Simulation summary

crystal & symmetry & theory & result \\
\hline
CdGaI$_{3}$Te & #8 & DFT-HSE06 & calculated least direct gap 2.43 eV; calculated band gap with spin-orbit coupling 2.21 eV \\
Bi$_2$CuCoO$_6$ & P2$_1$/m & HSE06+D3 & calculated least direct gap 1.57 eV; density 8.19 g/cm³ \\